First-principles data

According to r²SCAN+rVV10 with HSE06 band edges, the Fm-3m HgF2(110)/C2/c ZrMo2O8(001) heterointerface has an Ev(HgF2) - Ev(ZrMo2O8) of -0.622 eV and an Ec(HgF2) - Ec(ZrMo2O8) of -2.47 eV.
At the HSE06 with spin–orbit coupling level, In0.3125Ga0.6875As0.5625Sb0.4375/Al0.9375Ga0.0625As on In0.25Al0.75As(001) shows an Ec(Al0.9375Ga0.0625As) - Ec(In0.3125Ga0.6875As0.5625Sb0.4375) of 0.241 eV, an Ev(In0.3125Ga0.6875As0.5625Sb0.4375) - Ev(Al0.9375Ga0.0625As) of 1.11 eV, a calculated Eg(In0.3125Ga0.6875As0.5625Sb0.4375) of 0.466 eV and a calculated Eg(Al0.9375Ga0.0625As) of 1.82 eV.
At the DFT-r2SCAN level, ZnGa2GeP4 in I-4, No. 82 shows an epitaxial strain on silicon (001) at the optimal symmetry-conserving lattice match of 0.2 %, a MCIA on the silicon (001) substrate for mismatch up to 2% of 30 Å², a misfit strain ε on Si(001) (optimal simple match with symmetry preserved) of 0.2 % and an epitaxial strain on Si(001) (best simple match) of 0.2 %.
At the r²SCAN+rVV10 level, 2L-NbSe2Br2 (SG 12) shows a normal stiffness of 42.6 GPa/nm, an in-plane interlayer spring constant per unit area (k∥) of 9.83 GPa/nm and an interlayer gap between outermost atomic planes of 2.25 Å.
At the r²SCAN+rVV10 level, a film of Pnma Li3PO4(100) on Pna21 ZnSiN2(100) shows an ideal work of separation of 2.00 J/m^2, a shortest interatomic distance across the interface of 1.83 Å and a dipole potential step across the interface of -2.60 eV.
According to HSE06 with spin–orbit coupling, Al0.1875Ga0.8125N/Al0.8125Ga0.1875N grown on Al0.1875Ga0.8125N(10−10) (remark: this method failed a lab check: barrier for holes) has an Ev(Al0.1875Ga0.8125N) - Ev(Al0.8125Ga0.1875N) of 0.419 eV.
At the r²SCAN+rVV10 with HSE06 band edges level, Pm-3m SrTiO3(100) on P4mm BaTiO3(110), fit 3 shows an Ev(SrTiO3) - Ev(BaTiO3) of -0.0484 eV and an Ec(SrTiO3) - Ec(BaTiO3) of 0.00271 eV. Experiment gives the interface of SrTiO3 with BaTiO3 a valence band offset of 0 eV (in size).
According to r²SCAN+rVV10 with HSE06 band edges, the P42/mnm MgSb2O6(100)/Imm2 SrSi6N8(100) heterointerface has an Ev(MgSb2O6) - Ev(SrSi6N8) of -1.68 eV and an Ec(MgSb2O6) - Ec(SrSi6N8) of -2.85 eV.
At the r²SCAN+rVV10 with HSE06 band edges level, I-4 ZnIn2Se4(100) with an I4/mmm In(001) overlayer (remark: this method failed a lab check: a barrier's change between two metals on one substrate) shows a ΦBn of 0.179 eV and a ΦBp of 1.64 eV.
At the DFT-PBEsol level, NiZnAl2 in P42/mnm, No. 136 shows a magnetic moment per atom of 0.0 μB per atom.
At the DFT-r2SCAN level, a (113)-oriented HfNi4Be2Si2 surface in P4/mmm, No. 123 (spin-paired calculation) shows a surface formation energy of 2.1 J/m^2.
At the DFT-r2SCAN level, Ni3Be2Zn2 in I4/mmm, No. 139 (partner: GaN(10-10)) shows a work of adhesion to GaN(10−10) (r2SCAN) of 1.52 J/m^2, a wetting ratio on GaN(10−10) (r2SCAN) of 0.73 and an interfacial energy γ with the (10−10) surface of GaN calculated using the r2SCAN functional of 1.38 J/m^2.
According to r²SCAN+rVV10 with HSE06 band edges, F-43m ThNiSn(100) with a P4/mmm TiAl(001) overlayer (remark: this method failed a lab check: a barrier's change between two metals on one substrate) has a ΦBn of 0.0139 eV and a ΦBp of 0.218 eV.
At the DFT-r2SCAN level, alpha-zirconium monosilicide in Pnma, No. 62 shows a magnetic moment per atom of 0.0 μB per atom.
According to r²SCAN+rVV10 with HSE06 band edges, F-43m BN(110) with a Fm-3m Al(100) overlayer (remark: this method failed a lab check: a barrier's change between two metals on one substrate) has a ΦBn of 3.07 eV and a ΦBp of 2.72 eV.
According to r²SCAN+rVV10 with HSE06 band edges, Pm-3m ScF3(110) with a Fm-3m Au(110) overlayer, fit 2 (remark: this method failed a lab check: a barrier's change between two metals on one substrate) has a ΦBn of 2.38 eV and a ΦBp of 6.42 eV.
According to DFT-r2SCAN, Zr4Ta5Os2Al in Amm2, No. 38 has a ΔHf of -0.4 eV/atom.
At the r²SCAN+rVV10 with HSE06 band edges level, the Fm-3m BaO(100)/I4/mmm SrO2(001) heterointerface shows an Ev(BaO) - Ev(SrO2) of 1.14 eV and an Ec(BaO) - Ec(SrO2) of -0.339 eV.
According to r²SCAN+rVV10, Fm-3m LiCl(100) on I-42d CuAlS2(110) has an ideal work of separation of 0.417 J/m^2, a shortest interatomic distance across the interface of 2.35 Å and a dipole potential step across the interface of -1.55 eV.
At the HSE06 with spin–orbit coupling level, In0.125Ga0.875As0.1875Sb0.8125/In0.5Al0.5As0.75Sb0.25 grown on GaSb(001) shows an Ec(In0.5Al0.5As0.75Sb0.25) - Ec(In0.125Ga0.875As0.1875Sb0.8125) of 0.0543 eV, an Ev(In0.125Ga0.875As0.1875Sb0.8125) - Ev(In0.5Al0.5As0.75Sb0.25) of 0.485 eV, a calculated Eg(In0.125Ga0.875As0.1875Sb0.8125) of 0.355 eV and a calculated Eg(In0.5Al0.5As0.75Sb0.25) of 0.894 eV.
According to r²SCAN+rVV10, a film of Fm-3m NaBr(100) on F-43m ZnTe(100), fit 2 has an ideal work of separation of 0.385 J/m^2, a shortest interatomic distance across the interface of 2.80 Å and a dipole potential step across the interface of -1.04 eV.
At the r²SCAN+rVV10 level, a film of Fd-3m TiW(110) [bcc (110)] on F-43m BN(110) (remark: this method failed a lab check: work of separation) shows an ideal work of separation of 3.60 J/m^2.
At the DFT-r2SCAN level, a (2-1-12)-oriented Zn2Cr7Se3S6 surface in P-31m, No. 162 shows an E_vac − EF of 4.2 eV.
According to r²SCAN+rVV10 with HSE06 band edges, the Pnma BeAl2O4(010)/P63mc BeO(11-20) heterointerface, fit 2 has an Ev(BeAl2O4) - Ev(BeO) of -0.609 eV and an Ec(BeAl2O4) - Ec(BeO) of -1.80 eV.
At the r²SCAN+rVV10 level, GeSi4C5 in Cmc21 shows an average volume per atom of 11 Å³ per atom.
According to r²SCAN+rVV10, a film of I4/mcm TiSb2(101) on P21/c ZrO2(110), fit 2 (remark: this method failed a lab check: work of separation) has an ideal work of separation of 1.03 J/m^2.
At the r²SCAN+rVV10 with HSE06 band edges level, the Fm-3m SrCl2(111)/P21/c Ba2Bi2O5(10-1) heterointerface shows an Ev(SrCl2) - Ev(Ba2Bi2O5) of -2.42 eV and an Ec(SrCl2) - Ec(Ba2Bi2O5) of 1.50 eV.
At the r²SCAN+rVV10 level, a film of Fm-3m Cu(100) on Pm-3m KMgF3(100) shows a shortest interatomic distance across the interface of 2.60 Å and a dipole potential step across the interface of 0.832 eV.
At the r²SCAN+rVV10 with HSE06 band edges level, P-3m1 Co2AlSi2(11-20) on P21/c ZrO2(11-1) (remark: this method failed a lab check: a barrier's change between two metals on one substrate) shows a ΦBn of 1.31 eV and a ΦBp of 3.89 eV.
According to DFT-r2SCAN, Sc3ZrO in P4/mmm, No. 123 has a ΔHf of -1.2 eV/atom.
At the r²SCAN+rVV10 with HSE06 band edges level, the Fm-3m KBr(100)/F-43m YPtSb(100) heterointerface shows an Ev(KBr) - Ev(YPtSb) of -4.70 eV and an Ec(KBr) - Ec(YPtSb) of 0.171 eV.
According to DFT-r2SCAN, Hf7Ti2CdSn2 in P4/mmm has a signed distance to the hull of all other phases (positive above) of 57 meV atom⁻¹ and a Fermi-level density of states of 0.72 per eV per atom.